Calculations on Se_Te in stannite Cu2HgSiTe4 (site fraction 1/16) with CAM-B3LYP yield a computed widest band gap in the vicinity of the Fermi level of 3.374 eV and a computed E_LUMO − E_HOMO of 3.374 eV.
Calculations on Al1 As4 Ga1 In2 (space group R3m) with LAK yield a computed widest band gap in the vicinity of the Fermi level of 0.772 eV and a computed E_LUMO − E_HOMO of 0.772 eV.